compound & case & method & remark & dispersion (1 s.d.) of gallium 2p core-level shifts among the 10 such sites occupied by gallium [eV] \\
\hline
low-density a-InGaZnO4 model with ρ = 5.24 g·cm⁻³ & metal with a share of the trapped electrons at interstitial H (charge -1; with two electrons trapped on metals) & HSE06 ΔSCF on r2SCAN geometries & not checked against measurements; a learned potential made the glass; most sites include a lasting rearrangement of the glass; most sites are probably less stable than at charge +1 & 0.19 \\